Computed values

| Compound | Space group | Case | Method | Result | experiment |
|---|---|---|---|---|---|
| magnesium scandium selenide spinel | - | - | DFT-r2SCAN | a-axis length 11.18 Å; theoretical density 4.092 g cm⁻³; mean nearest-neighbor separation 2.606 Å; mean Mg–neighbor distance (4 nearest neighbors) 2.563 Å | a = 11.118 Å (spinel) |
| Nb2Ta6Ti | P-3m1, #164 | Mn_{Nb} center, 1-in-8 replacement | DFT-r2SCAN | a-axis length 4.631 Å; c 8.581 Å; mean dopant–neighbour distance over the 8 closest atoms 2.758 Å; relative change in mean atomic volume -1.134 % | - |
| AlTe4Zn2 | P-42m, #111 | Pb_{Al} center, 1-in-4 replacement | DFT-r2SCAN | a-axis length 6.083 Å; c 5.859 Å; mean dopant–neighbour distance over the 4 closest atoms 2.872 Å; relative change in mean atomic volume 1.943 % | - |
| MgZrPtPd | F-43m | - | DFT-r2SCAN | a-axis length 6.511 Å | - |
| Ge4Sn | I41/a, #88 | Ga_{Sn} center, 1-in-6 replacement | DFT-r2SCAN | a-axis length 9.206 Å; c 5.832 Å; mean dopant–neighbour distance over the 4 closest atoms 2.477 Å; relative change in mean atomic volume -1.553 % | - |
| rock-salt niobium monocarbide | - | Y_{Nb} center, 1-in-27 replacement | DFT-r2SCAN | a-axis length 4.499 Å; mean dopant–neighbour distance over the 6 closest atoms 2.344 Å; relative change in mean atomic volume 1.150 % | - |
| Al5Co3Ru2 | P4/mmm, #123 | - | DFT-r2SCAN | a-axis length 2.896 Å; c 14.47 Å; theoretical density 7.030 g cm⁻³; mean nearest-neighbor separation 2.495 Å; shortest nearest-neighbor distance 2.470 Å | - |
| Ga4MgO8Zn | R3m, #160 | Cd_{Ga} center (4-fold site), 1-in-16 replacement | DFT-r2SCAN | a-axis length 5.904 Å; c 14.47 Å; mean dopant–neighbour distance over the 4 closest atoms 2.145 Å; relative change in mean atomic volume 1.808 % | - |
| BP6Pt3Si8 | P1, #1 | middle one of the dopant pairs | DFT-r2SCAN | a-axis length 8.342 Å; cell parameter along the b axis 9.120 Å; c 9.485 Å; minimum distance between the two boron atoms 3.324 Å | - |
| As5B3Ga3N | P2, #3 | - | DFT-r2SCAN | a-axis length 5.007 Å; cell parameter along the b axis 5.197 Å; c 7.770 Å | - |
| PV3 | Pm-3n, #223 | - | DFT-r2SCAN | a-axis length 4.605 Å; theoretical density 6.252 g cm⁻³; mean nearest-neighbor separation 2.370 Å; mean P–neighbor distance (12 nearest neighbors) 2.574 Å | - |
| AlAuHfNi | P-3m1, #164 | Zr_{Hf} center, 1-in-8 replacement | DFT-r2SCAN | a-axis length 4.243 Å; c 8.346 Å; average distance from the dopant atom to the nearest neighboring atom 2.535 Å; relative change in mean atomic volume 0.196 % | - |